Calculated properties

SiCl(CH<sub>3</sub>)<sub>3</sub> adsorbate on Mo(110); rev-vdW-DF2 (remark: this method missed its lab check on binding energies); G<sub>ads</sub> (harmonic), 10 Pa, 200 °C: 0.50 eV; G<sub>ads</sub> (harmonic), 10 Pa, 300 °C: 0.73 eV; G<sub>ads</sub> (harmonic), 10 Pa, 400 °C: 0.96 eV
SiO adsorbate on Rh(211); RPBE//rev-vdW-DF2 (remark: the same calculation in rev-vdW-DF2 missed its lab check on binding energies); G<sub>ads</sub> (harmonic), 10 Pa, 200 °C: -2.03 eV; G<sub>ads</sub> (harmonic), 10 Pa, 300 °C: -1.78 eV; G<sub>ads</sub> (harmonic), 10 Pa, 400 °C: -1.54 eV